Computed values

Formula  Space group  System  Functional  Remark  Result
NaInTe₂  I4/mcm  -  GW (G0W0 from PBE)  -  computed energy gap 1.2 eV
ordered Hf₀.₅Ti₀.₅O₂  Pmc2₁  (1 1 0) surface plane, 3.6 Å slab  DFT (PBEsol)  -  computed min. direct gap 3.796 eV
Nb₈Ni₂SnSi  P422  -  PW91  doubtful: it includes the strain energy of another functional's geometry  E_form -0.1 eV atom⁻¹
HfZrTiGeO8  I-4  neutral F interstitial, 24-atom cell  DFT (PBEsol)  -  computed largest gap near EF 2.762 eV; computed gap between the highest occupied and lowest unoccupied levels 0.103 eV
ordered CoGa₀.₅Al₀.₅  P4/mmm  (1 1 0) surface plane, 10.1 Å slab  DFT (PBE)  -  computed energy gap 0.0 eV
In3Ga2AlSb6  Pm  -  DFT (LDA)  -  E_form -0.1 eV atom⁻¹
Ba3Pd6P3Sb2As  Cm  -  LAK  doubtful: it includes the strain energy of another functional's geometry  mixing enthalpy with respect to P4mm BaPd₂PAs and P4mm BaPd₂PSb 5.457 meV/atom
InGaSSe  R3m  -  PBE+D3  -  mean atomic volume 26 Å3/atom
CuAlH₄  Cmmm  (1 0 0) surface plane, 5.9 Å slab  DFT (PBE)  -  slab thickness between the outermost nuclei 5.737 angstrom; shortest interatomic distance d_min 1.656 angstrom
TiTaAl4  Amm2  (010) surface, 3.9 Å film  DFT (PBEsol)  -  work function Φ 4.2 eV
fcc Pt  -  neutral O interstitial defect, supercell size: 27 atoms, reference: pure elements  DFT (LDA)  doubtful: it includes the strain energy of another functional's geometry  defect formation enthalpy ΔHf 1.1 eV
high-temperature clinoenstatite (MgSiO₃)  -  -  DFT (PBEsol)  -  mean bond length at the Mg site for 6-fold coordination 2.108 angstrom
Ni₃PSn₂Cl  R3m  neutral Cl vacancy, supercell size: 28 atoms, reference: pure elements  DFT (PBE)  -  defect formation enthalpy ΔHf 1.2 eV
NbSe₂  -  P substituting for Se in a sheet, with 12.5% phosphorus and +0.5% equibiaxial strain in the sheet plane  GFN1-xTB (tight binding)  -  density of states within about 0.4 eV of the Fermi energy 0.842 states/eV per atom
Sn₃PtSe₈  C2/m  -  DFT (LDA)  -  hole effective mass mh* harmonically averaged over directions 0.282 m₀
rhombohedral NaNbO₃  R3c  (112̄0) surface plane, 10.8 Å slab  HSE06@PBE  -  E_vac − E_CBM 3.2 eV
SnPtS₄  -  nanosheet  hybrid DFT (HSE06)  -  E_vac − E_CBM 4.6 eV
MnP-type NiSi  -  (0 0 1) surface plane, 11.0 Å slab  DFT (PBE)  -  density of states within about 0.2 eV of the Fermi energy 0.388 states/eV per atom
Mg₂SnSiN₄  I4̄  Al substituting for Sn, sublattice concentration 1/4  DFT (PBEsol)  -  computed largest gap near EF 2.257 eV; computed gap between the highest occupied and lowest unoccupied levels 0.000 eV
AlSb  P3m1  neutral Al vacancy, 36-atom supercell at +2.25% equibiaxial strain parallel to (0001), Sb-rich growth conditions  PET-OMat-S (machine-learned potential)  -  defect formation enthalpy ΔHf 2.2 eV
Al4B4N4As3P  P-6m2  -  hybrid DFT (HSE06)  doubtful: it includes the strain energy of another functional's geometry  mixing enthalpy with respect to P6̄m2 AlBNAs and P6̄m2 AlBNP -3.142 meV/atom
GaAl₂AsSb₂  P3m1  (112̄0) surface plane, 4.3 Å slab  PET-OMat-S (machine-learned potential)  -  specific surface energy 0.4 J m⁻²
AuCrO₂  R3̄m  (112̄0) surface plane, 7.6 Å slab  PET-OMat-S (machine-learned potential)  -  specific surface energy 1.3 J m⁻²
ZnCdTe2  P-4m2  -  DFT (PBE)  -  mixing enthalpy with respect to F4̄3m ZnTe and F4̄3m CdTe 11.10 meV/atom